Computed values

| compound | case | theory | remark | adsorbate binding energy E$_{b}$ (more negative = stronger binding) [eV] |
|---|---|---|---|---|
| SiHMe(OEt)2 adsorbed on α-cristobalite SiO2(101) with 4.9 single silanols per nm² | coverage 0.61 per nm², intact | rev-vdW-DF2//r²SCAN+rVV10 | the same calculation in r2SCAN+rVV10 missed its lab check | -0.99 |
| iPrOH adsorbed on amorphous Si2N2O with 1.7 NH2, 3.4 OH and 3.4 NH per nm² | coverage 0.85 per nm², intact | rev-vdW-DF2//r²SCAN+rVV10 | not checked against measurements; one small patch, and a learned potential made the glass; the surface is metastable, as it has a lower form | -0.93 |